DFT results

At the SevenNet-0 (machine-learned potential) level, a sheet of Hf2ZrSn3Se12 shows a mixing enthalpy ΔH_mix with respect to HfSnSe4 and ZrSnSe4 in the same 2D structure of 0.124 meV per atom.